HSE06 run on zincblende GaP in F-43m, #216, Sn atom occupying a P lattice site (Sn(P)), charge 0, spin 1/2, about C1 symmetry, nucleus: P with 4 Ga at 2.33 to 2.37 Å, 3.97 Å from the atom with the most spin (remark: the isotropic part lacks core polarization) finished: isotropic component of the phosphorus-31 hyperfine tensor = 22.5 MHz, dipolar ³¹P hyperfine coupling T (A∥ = A_iso + 2T) = 13.6 MHz
r2SCAN+rVV10//rev-vdW-DF2 run on CH₃C(O)CHCCH₂* on Si-terminated IrSi(011) (b < a < c) at a preadsorbed Si coverage of 15.3 nm⁻², surface cell area 1.57 nm² (remark: the same calculation in rev-vdW-DF2 missed its lab check on clean surfaces; the surface itself rearranges; the layer is metastable) finished: adsorption energy E_ads (negative = bound) = -3.59 eV, adsorption energy penalty vs. the clean surface (positive = weaker binding) = -0.28 eV
r2SCAN + transition-state theory with a kT/h prefactor run on As DB (AsGaIn back-bonded) near Al₂O₃/In₀.₅Ga₀.₅As(001) with As termination, 1.4 Å into the In0.5Ga0.5As from interface 2, the lower As-terminated (001) face of In0.5Ga0.5As against Al2O3, total charge 0, reaction: among the atoms of As-H + HCl, a step that breaks As-H, As-H and Ga-As and forms As-As and H-H (remark: one path at one site in one model; a more direct path may be much lower; not checked against measurements) finished: base-10 logarithm of the zero-point-corrected forward rate in s⁻¹ at 125 °C = -8.0, base-10 logarithm of the zero-point-corrected forward rate in s⁻¹ at 400 °C = 0.7, log10 of the ZPE-corrected reverse rate constant in s⁻¹ at 125 °C = 4.0, log10 of the ZPE-corrected reverse rate constant in s⁻¹ at 400 °C = 7.9
HSE06 on r2SCAN geometries run on a-In–Ga–Zn–O with cation ratio In:Ga:Zn = 1:3:2, Ga atom (bonded to 4 O; 3.52 Å from the defect) at interstitial H (charge -1; as H on metal; nearest metals Ga at 1.8 Å, Zn at 1.8 Å, Zn at 2.8 Å, In at 2.9 Å and Ga at 3.1 Å) (remark: such values missed their lab check; a learned potential made the glass; usually not the lowest form at this charge) finished: ⁷¹Ga quadrupole coupling constant (C_Q) = -14.1 MHz
HSE06 run on an As vacancy near the interface of pseudomorphic In0.5Ga0.5P on GaAs(001), 7.7 Å into the GaAs from interface 1, at a site bonded to 4 Ga (remark: one site in one model; a metastable level; the defect moves or rebonds away from this site; not converged with the cell's size; this method missed its lab check) finished: thermodynamic charge transition level ε(-1/-2) referenced to the GaAs valence band maximum = 1.18 eV, EC − Et (-1/-2, GaAs) = 0.07 eV, thermodynamic charge transition level ε(-1/-2) referenced to the In₀.₅Ga₀.₅P valence band maximum = 1.53 eV, EC − Et (-1/-2, In₀.₅Ga₀.₅P) = 0.23 eV, thermodynamic charge transition level ε(-2/-3) referenced to the GaAs valence band maximum = 0.72 eV, EC − Et (-2/-3, GaAs) = 0.53 eV
rev-vdW-DF2 run on ZB ZnS(110) at a coverage of 1 H₂S per top-layer Zn (2/3 as H₂S*, 1/3 as SH* + H*), band of the S-H stretch of weakly hydrogen-bonded SH2 bonded to Zn (the highest in wavenumber of 4 such; one mode per cell), cell area 1.2 nm² (remark: not checked against measurements) finished: absolute IR intensity A per cell (E-field perpendicular to the surface) = 16 km/mol
r2SCAN run on beta-Si3N4 in P63/m, Ge on Si's site next to P on Si's site, net spin 1 μB at charge -2 and 0 μB at charge -3 (remark: it has rearranged away from the named sites; one charge is never the lowest (negative U); the pair isn't bound at some charges; such values missed their lab check) finished: reorganisation energy λ for q = -2, starting at the q = -3 equilibrium geometry = 1.30 eV, Huang–Rhys S of the final charge state -2 after a vertical transition at the geometry of charge state -3 = 27, ħΩ (charge -2, -2/-3 configuration coordinate) = 43 meV, reorganisation energy λ for q = -3, starting at the q = -2 equilibrium geometry = 1.27 eV, Huang–Rhys S of the final charge state -3 after a vertical transition at the geometry of charge state -2 = 22, ħΩ (charge -3, -2/-3 configuration coordinate) = 51 meV
r2SCAN run on ferroelectric orthorhombic HfO₂, Ta–H defect pair (Ta(Hf)–Hᵢ), C1-symmetric defect with net charge -3 finished: bond length r(H–Ta) in the defect centre = 1.786 Å, total magnetic moment (spin contribution) = 1 μB